[PBEsol] ErScC4 (erbium scandium carbide) (Pmmm): density ρ = 7.441 g/cm3, average nearest-neighbor distance ⟨dNN⟩ = 1.869 Å, lattice parameter a = 2.695 Å, b = 3.513 Å, unit-cell edge length c = 6.133 Å, avg. NN distance at the Sc site (12 neighbors) = 2.343 Å